## the aqueous cleavage of the Hf-O bond of Hf(OH)3-OZr(OH)3 (a cluster model of doped or mixed HfO2) by HCl, 3 further explicit waters, etchant at 1 mol/L, its parts already together, a path on which the metal first binds the new group
LC-ωPBE-D3(BJ)/SMD//B3LYP-D4 results
remark: this method missed its lab check; includes the metal's uptake of water; the metal may hold too few waters; forms with a further bridge, which can be much lower, were left out
G(reactant complex) − G(separated reactants) at 25 °C: -107.3 kJ/mol
activation free energy from the separated reactants to the first transition state (Hf–Cl bond formation) at 25 °C: -83.6 kJ/mol
relative Gibbs energy ΔG of the intermediate (bond uncleaved, incoming non-water group bound to the metal, 25 °C, separated reactants as zero): -133.6 kJ/mol
Gibbs energy of the Hf–O cleavage transition state (TS2) at 25 °C measured from the reactants at infinite separation: -55.7 kJ/mol
relative Gibbs energy of the post-reaction complex (25 °C, separated reactants as zero): -101.1 kJ/mol

## Si-O scission by HF2⁻ (aqueous, HSQ cluster model SiH3-OSiH3), 3 further explicit waters, etchant at 1 mol/L, associative path
ωB97M-V/SMD//B3LYP-D4 results
remark: this method missed its lab check
G(reactant complex) − G(separated reactants) at 25 °C: 34.0 kJ/mol
ΔG‡(TS1) relative to separated reactants (Si–F formation + 2 H transfers, 25 °C): 60.6 kJ/mol
relative Gibbs energy of the intermediate adduct (25 °C, separated reactants taken as zero): 32.0 kJ/mol
free energy of the second transition state (Si–O bond breaking and 2 hydrogen transfers) with respect to the isolated reactants at 25 °C: 45.2 kJ/mol
relative Gibbs energy of the post-reaction complex (25 °C, separated reactants as zero): 4.4 kJ/mol

## aqueous-phase scission by HF of the Al–N linkage in the [Al(OH)3–NH2]⁻ cluster representing AlN in basic solution, 3 further explicit waters, etchant at 1 mol/L, a path on which the metal first binds the new group
DLPNO-CCSD(T)/CBS//B3LYP-D4 plus ωB97M-V/SMD solvation results
remark: this method missed its lab check; includes the metal's uptake of water; the metal may hold too few waters
G(reactant complex) − G(separated reactants) at 25 °C: -59.6 kJ/mol
activation free energy from the separated reactants to the first transition state (Al–F bond formation) at 25 °C: -54.4 kJ/mol
relative Gibbs energy ΔG of the intermediate (bond uncleaved, incoming non-water group bound to the metal, 25 °C, separated reactants as zero): -104.0 kJ/mol
Gibbs energy of the Al–N cleavage transition state (TS2) at 25 °C measured from the reactants at infinite separation: -95.6 kJ/mol
relative Gibbs energy of the post-reaction complex (25 °C, separated reactants as zero): -103.6 kJ/mol

## the aqueous cleavage of the Si-O bond of Si(CH3)(OH)2-OSiH3 (a cluster model of a low-k organosilicate) by H3PO4, 3 further explicit waters, etchant at 1 mol/L, associative path
r2SCAN-D4/SMD//B3LYP-D4 results
remark: this method missed its lab check
G(reactant complex) − G(separated reactants) at 25 °C: 13.2 kJ/mol
activation free energy from the separated reactants to the first transition state (Si–O bond formation) at 25 °C: 67.8 kJ/mol
relative Gibbs energy of the intermediate adduct (25 °C, separated reactants taken as zero): 62.3 kJ/mol
free energy of the second transition state (Si–O bond breaking and hydrogen transfer) with respect to the isolated reactants at 25 °C: 75.2 kJ/mol
relative Gibbs energy of the post-reaction complex (25 °C, separated reactants as zero): 14.8 kJ/mol

## hydrolytic cleavage of the Si-Si bond of Si(SiH3)F2-SiH3 in liquid water (cluster model for Si), 3 further explicit waters, in pure water, associative path
DLPNO-CCSD(T)/CBS//B3LYP-D4 plus ωB97M-V/SMD solvation results
remark: this method missed its lab check
G(reactant complex) − G(separated reactants) at 25 °C: 23.4 kJ/mol
ΔG‡(TS1) relative to separated reactants (Si–O formation + 2 H transfers, 25 °C): 66.5 kJ/mol
ΔG(INT1, adduct) at 25 °C relative to separated reactants: 43.5 kJ/mol
Gibbs free energy of TS2 (Si–Si bond cleavage) relative to the separated reactants at 25 °C: 96.7 kJ/mol
ΔG(separated reactants → Int2) at 25 °C, with the bond cleaved and a new substituent on the central atom: 82.4 kJ/mol
relative Gibbs energy of the post-reaction complex (25 °C, separated reactants as zero): -97.5 kJ/mol

## the aqueous cleavage of the B-N bond of B(OH)2-NHSiH3 (a cluster model of SiBN) by HF with H3O⁺, 3 further explicit waters, etchant at 1 mol/L, its parts already together, associative path
PBE0-D3(BJ)/SMD//B3LYP-D4 results
remark: this method missed its lab check
G(reactant complex) − G(separated reactants) at 25 °C: 27.0 kJ/mol
ΔG at 25 °C from the separated reactants to the first transition state (B–F bond formation with hydrogen transfer): 41.0 kJ/mol
relative Gibbs energy of the intermediate adduct (25 °C, separated reactants taken as zero): -14.5 kJ/mol
Gibbs energy of the B–N cleavage transition state (TS2) at 25 °C measured from the reactants at infinite separation: 15.3 kJ/mol
relative Gibbs energy of the post-reaction complex (25 °C, separated reactants as zero): -31.6 kJ/mol

## W–O bond cleavage in WO2(OH)-OWO2OH (a cluster model of WO3) by OH⁻ in aqueous solution, no further explicit waters, etchant at 1 mol/L, hydrolysis
LC-ωPBE-D3(BJ)/SMD//B3LYP-D4 results
remark: this method missed its lab check; includes the metal's uptake of water; the metal may hold too few waters; with so few waters the separated reactants lie too high, so the etchant seems too reactive; forms with a further bridge, which can be much lower, were left out
G(reactant complex) − G(separated reactants) at 25 °C: -138.5 kJ/mol
transition-state Gibbs energy with respect to the separated reactants (W–O scission, 25 °C): -119.9 kJ/mol
relative Gibbs energy of the post-reaction complex (25 °C, separated reactants as zero): -122.5 kJ/mol

## the aqueous cleavage of the Ge-Si bond of Ge(SiH3)(OH)2-SiH3 (a cluster model of SiGe) by NH3, 3 further explicit waters, etchant at 1 mol/L, direct path with no adduct
LC-ωPBE-D3(BJ)/SMD//B3LYP-D4 results
remark: this method missed its lab check
G(reactant complex) − G(separated reactants) at 25 °C: 21.0 kJ/mol
Gibbs free energy of the intermediate (bond cleaved, new group on the central atom) relative to the separated reactants at 25 °C: 148.8 kJ/mol
Gibbs energy ΔG of transition state 2 (transfer of hydrogen) relative to the infinitely separated reactants at 25 °C: 147.5 kJ/mol
relative Gibbs energy of the post-reaction complex (25 °C, separated reactants as zero): 25.3 kJ/mol